Calculated properties

According to MACE-MPA-0 (machine-learned potential), trigonal Fe5RhPt2 (space group P3m1) has an average volume per atom of 13.5 Å³/atom.
According to HSE06 hybrid DFT, monoclinic Zr3Si2GeN8 (space group Cm) (10 GPa) has a mass per unit volume of 5.831 g cm⁻³, an average nearest-neighbor distance of 1.857 angstrom and an average distance from the Zr site to the atoms in its nearest-neighbour shell of 2.166 angstrom.